First-principles data

Formula, Symmetry, System, Theory, Cell volume per atom [Å^3/atom]
Co2BiSbO6, R-3, no spin, BEEF-vdW, 13.8